First-principles data

DFT-PBEsol run on corundum-type gallium sesquioxide, tin-on-gallium substitution, sublattice concentration 1/16 finished: substitution energy = 2.4 eV
LAK run on Sn3Si5Ge8 (Pmm2), Sb substituting for Si (site 3 of 4), 1 in 10 (remark: doubtful: it includes the strain energy of another functional's geometry) finished: substitution energy = 0.7 eV
vdW-DF-cx run on tetragonal silver indium disulfide, lead-on-silver substitution, sublattice concentration 1/8 (remark: doubtful: it includes the strain energy of another functional's geometry) finished: substitution energy = 0.7 eV
DFT-PBEsol run on W3GeSi5 (Cm, no. 8), gallium-on-silicon substitution (site 1 of 5), sublattice concentration 1/15 finished: substitution energy = 0.6 eV
DFT (LDA) run on HfZrN2 (P-6m2), F substituting for N, 1 in 18 finished: substitution energy = 0.7 eV
PET-OMat-S (machine-learned potential) run on Ga2NbSbO8 (Cm, no. 8), tin-on-gallium substitution (site 2 of 2), sublattice concentration 1/8 finished: substitution energy = 0.7 eV
DFT-PBEsol run on rutile nickelous fluoride, oxygen-on-fluorine substitution, biaxial ε_∥ = -0.8% on (001), doping level 1/16 finished: substitution energy = 1.6 eV
PET-OMat-S (machine-learned potential) run on GaBP2 (R3m, no. 160), silicon-on-gallium substitution, +1% equibiaxial strain in (0001) ∥ cubic {111}, replacing 1 in every 7 finished: substitution energy = 0.2 eV
SevenNet-0 (machine-learned potential) run on GeSi2 (Cm), As substituting for Si (site 8 of 8), 1 in 16 finished: substitution energy = -0.1 eV
MACE-MPA-0 (machine-learned potential) run on CuAlSiSe4 (C2), Mg substituting for Cu, 1 in 6 finished: substitution energy = -1.5 eV
DFT (LDA) run on Sc2InN3 (Immm, no. 71), germanium-on-nitrogen substitution (site 1 of 2), sublattice concentration 1/15 (remark: doubtful: it includes the strain energy of another functional's geometry) finished: substitution energy = 6.3 eV
DFT-PBE run on ordered Sn0.125Si0.375Ge0.5 (R3m, no. 160), aluminum-on-tin substitution, sublattice concentration 1/4 finished: substitution energy = -0.4 eV
LAK run on Al2Cu (P2/m, no. 10), zinc-on-aluminum substitution (next to 8 Al and 4 Cu), sublattice concentration 1/24 (remark: doubtful: it includes the strain energy of another functional's geometry) finished: substitution energy = 0.2 eV
DFT-PBEsol run on GeBi2S2Te2, chlorine-on-sulfur substitution (6-fold site) in a sheet, sublattice concentration 1/8 finished: substitution energy = 0.1 eV
DFT (LDA) run on In5BN6 (P31m, no. 157), tin-on-indium substitution (site 2 of 2), sublattice concentration 1/15 finished: substitution energy = 0.6 eV
revPBE run on tetragonal hafnium(IV) oxide, zirconium-on-hafnium substitution, sublattice concentration 1/8 (remark: doubtful: it includes the strain energy of another functional's geometry) finished: substitution energy = -0.1 eV